According to r2SCAN, Pt7Ba3B2 in R-3m has an ε′(633 nm) of -0.83 and an imaginary relative permittivity (2nk) at 633 nm of 16.

At the r2SCAN level, Ti3GeCN in P-3m1 shows a number of electrons in occupied 2p states per C atom of 3.3, a band center ε_2p − E_F of occupied C states of -3.56 eV, a number of electrons in occupied 2p states per N atom of 4.2 and a band center ε_2p − E_F of occupied N states of -5.55 eV.

At the r2SCAN shifted to the HSE06 gap level, KYN4H8 in C2/c shows a n (λ = 589 nm, E at 49° to a) of 1.65, an index of refraction at 589 nm for light polarized 19° from the c-axis of 1.68 and a refractive index along the b axis at 589 nm of 1.68.

According to r2SCAN, LaRh2GaSi in I4mm has a dip position in the reflection spectrum of 540 nm and a reflectivity at the bottom of the spectral dip of 43 %.

At the r2SCAN level, Y3NiZn2 in Pnma shows an EFG V_zz (Ni) of 5.35 ×10²¹ V/m², a Ni-site field-gradient asymmetry parameter of 0.90, an unsigned quadrupole coupling constant (QCC) of Ni of 21.0 MHz and a highest Ni NQR frequency of 11.8 MHz.

At the r2SCAN+rVV10 level, C12H8O2S in P2_1 shows an energy above the ground-state hull of 215 meV per atom, an E_coh per atom of 5.34 eV per atom and a mass density of 1.50 g/cm^3.

At the r2SCAN level, Pd3Cu2Au3 in Pmmm shows an EFG V_zz (Cu) of -0.35 ×10²¹ V/m², a Cu-site field-gradient asymmetry parameter of 0.10, an unsigned quadrupole coupling constant (QCC) of Cu of 1.85 MHz and a highest Cu NQR frequency of 0.925 MHz.

According to r2SCAN+rVV10, Sn2Ag5Te7 in C2 has a band center ε_5s − E_F of occupied Te states of -11.24 eV, a number of electrons in occupied 5p states per Te atom of 4.5 and a band center ε_5p − E_F of occupied Te states of -2.60 eV.